Simulation summary

Ir(111), with a quarter layer of O in fcc hollows (2×2), C atom (in C6H19N3Si; bonded to 3 H and N; one of 6 alike) of reacted SiH(NMe2)3 (rearranged), coverage 0.98 per nm² / RPBE ΔSCF on r²SCAN+rVV10 geometries (remark: its lab check passed, but had no case like this; other products may be lower) / carbon 1s electron binding energy below the Fermi level after calibration against a single experimental peak: 285.62 eV
pristine CoSi2(111) terminated by a complete Si–Co–Si triple layer, C atom (bonded to 2 H and 2 C) of intact adsorbed CpH, areal coverage of 0.91 per square nanometer / RPBE ΔSCF on r²SCAN+rVV10 geometries (remark: its lab check passed, but had no case like this) / carbon 1s electron binding energy below the Fermi level after calibration against a single experimental peak: 284.35 eV
amorphous Al2O3 with 7.2 OH groups/nm², C atom (bonded to 3 H and C) of intact adsorbed BuNH2, areal coverage of 0.90 per square nanometer / PBEsol ΔSCF on r²SCAN+rVV10 geometries (remark: one small patch, and a learned potential made the glass; the surface is metastable, as it has a lower form) / C 1s XPS binding energy referred to the vacuum level of the surface before adsorption and calibrated to a single measured peak: 290.11 eV
gaseous 1-ethylcyclopentadiene (EtCpH), C atom (bonded to 3 H and C), single molecule in vacuum / HSE06 ΔSCF on r²SCAN+rVV10 geometries / C 1s core-electron binding energy (CEBE) relative to vacuum after calibration to a single measured line: 290.52 eV / shift in C 1s core ionisation energy relative to carbon attached to 4 H in CH4 gas: -0.32 eV
α-cristobalite SiO2(101) with 4.9 single silanols per nm², C atom (in C12H15HfO; bonded to 3 H and C; one of 2 alike) of the adsorbed product of the step O-Hf(MeCp)2(OMe)* + H2O + H2O → O-Hf(MeCp)2(OH)* + MeOH + H2O (earlier: Hf(MeCp)2Me(OMe) binds at O-H and loses Me as CH4), coverage 0.61 per nm² / HSE06 ΔSCF on r²SCAN+rVV10 geometries (remark: its lab check passed, but had no case like this; the product may have lower forms) / C 1s XPS binding energy referred to the vacuum level of the surface before adsorption and calibrated to a single measured peak: 290.73 eV
gaseous trimethoxy(phenyl)silane (SiPh(OMe)3), C atom (bonded to H and 2 C; C-C 1.39 Å; the higher in binding energy of 2 such), single molecule in vacuum / r²SCAN ΔSCF on r²SCAN+rVV10 geometries / C 1s core-electron binding energy (CEBE) relative to vacuum after calibration to a single measured line: 290.19 eV / shift in C 1s core ionisation energy relative to carbon attached to 4 H in CH4 gas: -0.65 eV / C 1s XPS shift due to initial-state effects, relative to C with 4 bonded H neighbors in CH4 vapor: 0.84 eV / final-state component ΔE_final of the C 1s shift from C bonded to 4 H in CH4 gas: -1.49 eV
bare Co(0001) surface, C atom (in C5O5W; bonded to O and W; one of 3 alike) of reacted W(CO)6 (split into C5O5W (on Co) and CO (on Co)), areal coverage of 1.19 per square nanometer / RPBE ΔSCF on r²SCAN+rVV10 geometries (remark: its lab check passed, but had no case like this; other products may be lower) / carbon 1s electron binding energy below the Fermi level after calibration against a single experimental peak: 285.47 eV
Si(100)-(2×1), with one H on each dimer atom, C atom (in C6H19AlN3; bonded to 3 H and N; C-N 1.48 Å; one of 2 alike) of reacted Al(NMe2)3 (turned into C6H19AlN3 (with H from the slab, on Si)), coverage 0.85 per nm² / HSE06 ΔSCF on r²SCAN+rVV10 geometries (remark: its lab check passed, but had no case like this; other products may be lower) / C 1s XPS binding energy referred to the vacuum level of the surface before adsorption and calibrated to a single measured peak: 290.97 eV
non-crystalline Si3N4 functionalized with NH2 at 4.3 groups/nm² and NH at 4.3 groups/nm², C atom (bonded to 2 H, C and Ga; one of 3 alike) of intact adsorbed GaEt3, areal coverage of 0.86 per square nanometer / r²SCAN ΔSCF on r²SCAN+rVV10 geometries (remark: its lab check passed, but had no case like this; one small patch, and a learned potential made the glass; the surface is metastable, as it has a lower form) / C 1s XPS binding energy referred to the vacuum level of the surface before adsorption and calibrated to a single measured peak: 287.33 eV
bare W(110) surface, C atom (in C8H8O2Ru; bonded to 2 H and 2 C; one of 2 alike) of reacted tricarbonyl(1,3-cyclohexadiene)ruthenium (split into C8H8O2Ru (on W) and CO (on W)), areal coverage of 0.88 per square nanometer / PBEsol ΔSCF on r²SCAN+rVV10 geometries (remark: its lab check passed, but had no case like this; other products may be lower; a charge-transfer final state, so the main line may lie higher) / carbon 1s electron binding energy below the Fermi level after calibration against a single experimental peak: 284.57 eV
half-monolayer (2×1) phase of O in triply coordinated sites on Mo(110), C atom (in C2H5S; bonded to 2 H, C and S) of reacted EtSH (split into C2H5S (on Mo) and H (on Mo)), areal coverage of 0.89 per square nanometer / r²SCAN ΔSCF on r²SCAN+rVV10 geometries (remark: its lab check passed, but had no case like this; other products may be lower) / carbon 1s electron binding energy below the Fermi level after calibration against a single experimental peak: 284.63 eV
gaseous N,N'-dimethylacetamidine (HMe-amd), C atom (bonded to 3 H and N; the higher in binding energy of 2 such), single molecule in vacuum / PBEsol ΔSCF on r²SCAN+rVV10 geometries / C 1s core-electron binding energy (CEBE) relative to vacuum after calibration to a single measured line: 291.41 eV / shift in C 1s core ionisation energy relative to carbon attached to 4 H in CH4 gas: 0.57 eV
bare Ru(0001) surface, C atom (bonded to H and 2 C, and to Ru of the surface; one of 2 alike) of intact adsorbed thiophene, areal coverage of 0.99 per square nanometer / PBEsol ΔSCF on r²SCAN+rVV10 geometries (remark: its lab check passed, but had no case like this; at best metastable, as a reacted form is lower) / carbon 1s electron binding energy below the Fermi level after calibration against a single experimental peak: 284.50 eV
bare Ta(110) surface, C atom (in CO; bonded to O, and to 3 Ta of the surface) of the adsorbed product of the step Ru(dmbd)(CO)3 → Ru(dmbd)(CO)2* + CO* (dmbd = 2,3-dimethylbutadiene), areal coverage of 0.81 per square nanometer / r²SCAN ΔSCF on r²SCAN+rVV10 geometries (remark: its lab check passed, but had no case like this; the product may have lower forms) / carbon 1s electron binding energy below the Fermi level after calibration against a single experimental peak: 284.12 eV
bare Cu(111), C atom (bonded to 3 H and Al; one of 2 alike) of intact adsorbed AlMe3, coverage 1.14 per nm² / PBEsol ΔSCF on r²SCAN+rVV10 geometries (remark: its lab check passed, but had no case like this) / carbon 1s electron binding energy below the Fermi level after calibration against a single experimental peak: 282.93 eV
gaseous tetrakis(diethylamido)titanium (Ti(NEt2)4), C atom (bonded to 2 H, N and C; one of 8 alike), single molecule in vacuum / RPBE ΔSCF on r²SCAN+rVV10 geometries / C 1s core-electron binding energy (CEBE) relative to vacuum after calibration to a single measured line: 290.55 eV / shift in C 1s core ionisation energy relative to carbon attached to 4 H in CH4 gas: -0.29 eV